At the RPBE on rescaled r²SCAN geometries level, the Cl-O pair (Cl off-centre on a vacant Ir site and O off-centre on a vacant Ir site) in iridium (space group Fm-3m) (108-site supercell, 3.04 Å apart, on lattice sites 3.85 Å apart, sharing no host neighbours, Cl beside 3 Ir, O beside 3 Ir) (remark: the same calculation in r2SCAN missed its lab check on indium's pairs in Cu and Ag; may include binding to the vacancies beside the guests; the interaction reaches far, so further shells and periodic images may matter) shows a binding energy Eb (positive values indicate an attractive interaction) of 0.249 eV. According to harmonic transition-state theory on rev-vdW-DF2, splitting of chemisorbed MoO₂Br into adsorbed MoOBr and an oxygen adatom on Si-terminated Mo₅Si₃(110) (remark: this method missed its lab check on barriers; the barrier may be far too high, as the top wasn't joined to the reactant; no saddle, as the path falls straight to the products) has a log10(k1/s⁻¹), forward step, T = 200 °C of 8.7, a log10(k1/s⁻¹), forward step, T = 300 °C of 9.5, a log10(k1/s⁻¹), forward step, T = 400 °C of 10.1 and a common logarithm of the rate constant of the back reaction in s⁻¹ per site, at 300 °C and unit coverages of 6.1. At the r2SCAN meta-GGA level, an O atom (bonded to 4 Zn; 3.31 Å from the defect) at an O vacancy (charge 0; the missing O was bonded to 5 Zn; nearest metals Zn at 1.7 Å, Zn at 1.8 Å, Zn at 2.0 Å, Zn at 2.1 Å and Zn at 2.5 Å) in amorphous In-Zn oxide (In:Zn = 1:2) (remark: not checked against measurements; a learned potential made the glass; it may ionize in a larger cell; with the core hole its sign may differ) shows an initial-state O 1s core-level binding energy shift relative to the O average in the defect-free film of -0.26 eV and an O 1s BE shift (initial state only, same atom, defective minus pristine) of -0.10 eV. According to rev-vdW-DF2//r²SCAN+rVV10, the reaction 1/2 H2(g) → H(surface) on initially clean GaN(10-10) after adsorption of 4.1 H atoms per nm² (0.99 nm² cell) (remark: not checked against measurements) has a cumulative average reaction energy up to this coverage, starting from zero of -0.92 eV and an interval-averaged reaction energy (coverage from 2.0/nm² to the current coverage) of -0.98 eV. At the r²SCAN+rVV10 level, a gain peak (mostly the symmetric C-H stretch of CH3 bonded to N) in the infrared difference spectrum (after less before, reacting groups only, field normal to the surface, 20 cm-1 line width) of the step La-O-H* + Hf(NMe2)4 → La-O-Hf(NMe2)3* + HNMe2 (earlier: LaCp3 binds at O-H and loses Cp as CpH, then H2O replaces the grafted group's Cp with OH, releasing CpH (twice)) on OH-terminated α-cristobalite SiO₂(101) with 4.9 single Si-OH groups per nm² (1.6 nm² cell) (remark: such values missed their lab check in r2SCAN+rVV10; other bonds also changed, which the equation doesn't show; the product may have lower forms) shows a harmonic vibrational frequency of 2934 1/cm. At the r²SCAN+rVV10 level, ZnS (wurtzite), Mg content 50% of cation sites (stress-free, one quasi-random Zn24Mg24S48 cell) (remark: not checked against measurements) shows a stiffened longitudinal acoustic velocity along c of 6.25 km/s. According to DD-r²SCAN, a pair made of a W substitutional on Hf and the H interstitial in monoclinic hafnium dioxide (net spin 2 μB at charge -1 and 1 μB at charge -2, in a metastable form at charge -1) has a ΔQ (-1/-2) of 5.74 amu^½ Å and a maximum ionic displacement between the -1 and -2 charge states of 0.55 Å. According to ωB97M-V/SMD//B3LYP-D4 with 12 explicit outer waters plus a DLPNO-CCSD(T) correction found without them, the conversion of [Ag(C₂H₈N₂)(H₂O)₂]⁺ plus C₂H₈N₂ to [Ag(C₂H₈N₂)₂]⁺ plus 2 H₂O in aqueous medium (ligand, in any protonation state: ethylenediamine) (remark: the same calculation in ωB97M-V/SMD missed its lab check; the method's mean absolute error on like measurements is 2.3 log units; a structure keeps a stray imaginary mode) has a common logarithm of the equilibrium binding constant at 25 °C of 6.6. According to r²SCAN+rVV10//rev-vdW-DF2, MoOCl₄(ads) → MoCl₄(ads) + O(ads) on tetragonal MoSi₂(112) (Si termination, Si precoverage 16.9 nm⁻²) (1.24 nm² cell) (remark: the same calculation in rev-vdW-DF2 missed its lab check on clean surfaces' barriers; the surface itself rearranges; the layer rearranges into a lower form than its reference; the layer has a lower arrangement that the search missed; counts from the reactant's rearranged layer; only an estimate, as no saddle converged) has a reaction barrier measured from the adsorbed reactant of 0.17 eV and a reverse activation energy relative to the separately adsorbed products of 1.59 eV. According to r2SCAN meta-GGA, a pair made of a Cl substitutional on O and a Na substitutional on Cu in cuprite dicopper oxide (charge +1, atom: Na with 3 O at 2.14 to 2.32 Å, 1 Cl at 2.51 Å and 2 Cu at 2.61 to 2.67 Å, part of the defect) has a net Bader charge on Na in the ground state of 0.84 e. According to DFT (PBEsol), cubic AlN (aluminum nitride) (space group F-43m, No. 216) (in tension along [100], other stresses relaxed) (remark: not checked against measurements; in r2SCAN an instability sets in before the peak) has an engineering tensile strain at peak stress of 45 %. According to LAK on r²SCAN geometries, an O atom (bonded to 1 In and 2 Ga; 3.74 Å from the defect) (the lower in coupling of 2 such) at interstitial H (charge +1; as a hydroxyl; nearest metals Ga at 2.4 Å, In at 2.5 Å, In at 2.5 Å, Zn at 2.7 Å and Ga at 2.9 Å) in amorphous InGaZnO_x (In/Ga/Zn molar ratio 1/3/2) (remark: such values missed their lab check; a learned potential made the glass) has a ¹⁷O C_Q of 3.93 MHz. At the r2SCAN meta-GGA level, an O atom (bonded to 1 In, 1 Ga and 2 Zn; to 1 In, 1 Ga and 1 Zn without the defect; 2.27 Å from the defect) at interstitial H (charge -1; as H on metal; nearest metals Ga at 1.7 Å, Ga at 1.8 Å, Ga at 2.6 Å, Zn at 2.7 Å and In at 3.1 Å) in amorphous In-Ga-Zn oxide (In:Ga:Zn = 1:4:1) (remark: not checked against measurements; a learned potential made the glass; usually not the lowest form at this charge; without the cell's charged background, about 0.2 eV higher per unit of positive charge; with the core hole its sign may differ) shows an initial-state O 1s core-level binding energy shift relative to the O average in the defect-free film of -0.05 eV and an O 1s BE shift (initial state only, same atom, defective minus pristine) of -0.23 eV. At the collision-limit rate theory on ωB97M-V//ωB97X-D3(BJ) level, the gas-phase ligand exchange YCp3 + AlH3 → YHCp2 + AlH2Cp (remark: not checked against measurements; no saddle was found, and the real rate may be far lower) shows an upper bound on log10(k∞/cm³ molecule⁻¹ s⁻¹) at 100 °C of -19.2, an upper bound on log10(k∞/cm³ molecule⁻¹ s⁻¹) at 200 °C of -16.3, an upper bound on log10(k∞/cm³ molecule⁻¹ s⁻¹) at 300 °C of -14.4 and an upper bound on log10(k∞/cm³ molecule⁻¹ s⁻¹) at 400 °C of -13.0. At the r²SCAN ΔSCF level, an In atom (neighbours O at 2.12, 2.23, 2.24, 2.25, 2.45 and 2.52 Å; H at 1.91 Å; nearest metal In at 3.22 Å; 1.91 Å from the defect) at interstitial H (charge -1; as H on metal; nearest metals In at 1.9 Å, In at 2.0 Å, In at 2.8 Å, In at 3.3 Å and In at 3.6 Å) in amorphous In₂O₃ (remark: not checked against measurements; a learned potential made the glass; usually not the lowest form at this charge; without the cell's charged background, about 0.2 eV higher per unit of positive charge) shows a ΔEB(In 3d) with respect to the pristine-film In average of -0.15 eV. According to RPBE-D3//r²SCAN+rVV10, GeCl4 adsorbed on Si(111), with one H on each top Si atom (coverage 0.87 per nm², intact) (remark: not checked against measurements) has an E_ads (negative for stable adsorption) of -0.30 eV.